crystal & space group & system & method & remark & result \\
\hline
MgRhZn & P-62m & - & PET-MAD-S 1.6 (machine-learned potential) & - & minimum optical phonon frequency ω$_{min}$ at the Γ point (imaginary modes negative) 72.30 cm-1 \\
Be$_2$C$_3$ & No. 58 & +1.2% axial strain in the [010] direction & AK13 & - & ⟨ε$_∞$⟩ 6.709; static refractive index n(0) averaged over directions 2.590 \\
AlRe$_2$ & No. 139 & - & MACE-MPA-0 (machine-learned potential) & - & minimum optical phonon frequency ω$_{min}$ at the Γ point (imaginary modes negative) 112.2 cm-1 \\
ZrTa2Hf3 & P4/mmm & - & DFT (PBEsol) & - & cell volume per atom 20.1 Å³/atom \\
AgGaZr$_4$ & No. 97 & -2.4% axial strain in the [100] direction & DFT (r2SCAN) & without LO-TO splitting & maximum zone-center phonon frequency (no LO-TO splitting) 246 cm-1 \\
Au$_2$CaPb$_2$Sc & No. 164 & - & DFT (PBEsol) & doubtful: it relaxed to a cell whose proportions differ from the given one's by over 8% & ΔE$_f$ -0.52 eV/atom \\
C$_4$Ge$_2$Pb$_5$Sn & No. 1 & - & DFT (r2SCAN) & - & average distance from Sn to its 2 nearest neighbors 2.228 angstrom \\
CuFe$_2$Pd$_4$Pt & No. 65 & pressure: 12 GPa & AM05 & - & net magnetic moment μ 0.94 μB per atom \\
Pb$_2$SeSn$_2$Te$_3$ & No. 160 & +1% equibiaxial strain in (0001) & MACE-MPA-0 (machine-learned potential) & without LO-TO splitting & maximum zone-center phonon frequency (no LO-TO splitting) 148 cm-1 \\
Ag$_2$GaInSeTe$_3$ & No. 1 & pressure: 2 GPa & hybrid DFT (HSE06) & - & distance from Ga to its farthest first-shell neighbor 2.614 angstrom; change in cell volume -4.039 % \\
Ga$_3$InP$_3$Sb & No. 160 & - & DFT (PBEsol) & - & minimum optical phonon frequency ω$_{min}$ at the Γ point (imaginary modes negative) 42.29 cm-1 \\
As$_4$CdGeSiZn & No. 82 & - & hybrid DFT (HSE06) & - & E$_{mix}$ (ref. Zn$_2$GeSiAs$_4$ and Cd$_2$GeSiAs$_4$, both I$\bar{4}$2m) 6.337 meV/atom \\